SevenNet-0 (machine-learned potential) predicts that substitutional vanadium on the Zr site (site 1 of 2) in HfNbZr2Ti2N6 (space group Pm, #6) (1/4 substitution) has a substitution energy E_sub of 1.84 eV.
PBEsol predicts that substitutional Si on the Al site (SiAl) (site 1 of 2) in Ga2AlAs3 (space group P1, #1) (1/4 substitution) (remark: doubtful) has a substitution energy E_sub of 1.42 eV.
PBE gives N substituting for O (site 2 of 2) in GeSiO4 (space group C2221) (1 in 16) a substitution energy E_sub of 4.91 eV.
PET-OMat-S+D3(BJ) (machine-learned potential) gives substitutional Ti on the vanadium site (Ti(V)) in Li2CuVS4 (space group P-42m, #111) (1/4 substitution) a substitution energy E_sub of -0.44 eV.
PBEsol predicts that substitutional Tl on the Cd site (TlCd) in Y2CdS4 (space group I41/amd, #141) (1/4 substitution) has a substitution energy E_sub of 1.07 eV.
PBEsol predicts that substitutional C on the N site (CN) in Al3NO3 (space group R-3m, #166) (1/4 substitution) has a substitution energy E_sub of 5.12 eV.
r2SCAN+rVV10 predicts that substitutional Fe on the Zn site (FeZn) in zinc indium sulfide (ZnIn2S4) (space group P63mc, #186) (1/6 substitution) (remark: doubtful: it includes the strain energy of another functional's geometry) has a substitution energy E_sub of 1.07 eV.
MACE-MPA-0 (machine-learned potential) predicts that a substitutional Ni atom (NiZn) in hcp zinc (1/36 substitution) has a substitution energy E_sub of -0.63 eV.
r2SCAN predicts that substitutional Si on the Sc site (SiSc) in ScAl2N3 (space group P63mc, #186) (1/6 substitution) (remark: doubtful: it includes the strain energy of another functional's geometry) has a substitution energy E_sub of 1.88 eV.
LAK predicts that substitutional Sb on the Si site (SbSi) (next to 3 Ge and 1 Si) in ordered Ge0.7Si0.3 (space group Cm, #8) (1/9 substitution) (remark: doubtful: it includes the strain energy of another functional's geometry) has a substitution energy E_sub of 1.22 eV.
PBEsol gives Si substituting for As (site 1 of 2) in Ga5PAs4 (space group Cm) (1 in 12) (remark: doubtful) a substitution energy E_sub of 1.24 eV.
LDA gives substitutional Ga on the Ge site (GaGe) in hafnium germanate (HfGeO4) (space group Cmmm, #65) (1/4 substitution) a substitution energy E_sub of 1.22 eV.
r2SCAN gives La substituting for Ba in trigonal BaSi2 (space group P-3m1) (1 in 9) (remark: doubtful: it includes the strain energy of another functional's geometry) a substitution energy E_sub of -0.38 eV.
SevenNet-0 (machine-learned potential) gives substitutional Au on the Cu site (AuCu) in YCu2Er (space group Fm-3m, #225) (1/16 substitution) a substitution energy E_sub of -1.19 eV.
SevenNet-l3i5 (machine-learned potential) gives substitutional Sb on the Sn site (SbSn) (site 3 of 4) in SnSi2 (space group Cm, #8) (1/12 substitution) a substitution energy E_sub of 0.24 eV.
r2SCAN predicts that substitutional N on the C site (NC) in CSi7 (space group P-4m2, #115) (1/4 substitution) (remark: doubtful) has a substitution energy E_sub of -0.37 eV.
SevenNet-0 (machine-learned potential) gives substitutional Cl on the S site (ClS) in Li5CuO2S (space group P4/mmm, #123) (1/4 substitution) a substitution energy E_sub of -0.68 eV.
rev-vdW-DF2 gives substitutional Ta on the Mo site (TaMo) (next to 6 Se) in MoSSe (space group P-6m2, #187) (1/8 substitution) a substitution energy E_sub of -0.07 eV.
PBEsol predicts that substitutional S on the Sb site (SSb) in cubic antiperovskite Ca3NSb (1/7 substitution) has a substitution energy E_sub of 0.06 eV.
rev-vdW-DF2 gives substitutional Bi on the W site (BiW) in WMoSe2Te2 (space group P3m1, #156) (biaxial ε∥ = +2.25% on (0001), doping level 1/4) a substitution energy E_sub of 3.53 eV.
AM05 gives substitutional Hg on the Al site (HgAl) in ordered Al0.25In0.75P (space group P-43m, #215) (1/4 substitution) (remark: doubtful: it includes the strain energy of another functional's geometry) a substitution energy E_sub of 1.91 eV.
PET-OMat-S (machine-learned potential) predicts that V substituting for Al in B2 RuAl (space group Pm-3m) (1 in 16) has a substitution energy E_sub of -0.10 eV.
PET-OMat-S (machine-learned potential) gives substitutional Ge on the Al site (GeAl) (next to 8 Al, 3 Hf and 1 Nb) in HfNbAl6 (space group C2/m, #12) (1/18 substitution) a substitution energy E_sub of 0.26 eV.
PBEsol gives substitutional S on the N site (SN) (site 1 of 2) in beta-silicon nitride (1/16 substitution) (remark: doubtful: it includes the strain energy of another functional's geometry) a substitution energy E_sub of 5.47 eV.
AM05 predicts that substitutional Au on the Pd site (AuPd) in palladium silicide (Pd2Si) (space group Fm-3m, #225) (1/16 substitution) (remark: doubtful: it includes the strain energy of another functional's geometry) has a substitution energy E_sub of 1.18 eV.
PET-MAD-S 1.6+D3(BJ) (machine-learned potential) predicts that P substituting for S in WSeS (space group P-6m2) (1 in 8) has a substitution energy E_sub of 1.47 eV.
rev-vdW-DF2 gives Ta substituting for W (next to 4 Se, 2 Te and 2 W) in W3MoSe4Te4 (space group Pm) (1 in 6) (remark: doubtful: it includes the strain energy of another functional's geometry) a substitution energy E_sub of -0.85 eV.
PET-OMAD-S (machine-learned potential) predicts that substitutional Sn on the Nb site (SnNb) in K2NbSbO6 (space group Fm-3m, #225) (1/4 substitution) has a substitution energy E_sub of 5.55 eV.
PBEsol predicts that substitutional Zn on the Cd site (ZnCd) (site 2 of 5) in MgCd5Se5Te (space group Cm, #8) (1/15 substitution) has a substitution energy E_sub of -0.08 eV.
MACE-MPA-0+D3(BJ) (machine-learned potential) predicts that substitutional Zn on the Ga site (ZnGa) (site 1 of 2) in epsilon-gallium telluride (1/16 substitution) has a substitution energy E_sub of 0.20 eV.
r2SCAN+D3(BJ) gives Ge substituting for P in TiPBr (space group P3m1) (1 in 9) a substitution energy E_sub of 2.18 eV.
AM05 gives substitutional Te on the Br site (TeBr) in B1 lithium bromide (1/16 substitution) a substitution energy E_sub of 3.45 eV.